Calculated properties

At the TASK level, trigonal CaBiAsO6 [P312] shows a CBM effective mass of 0.64 mₑ.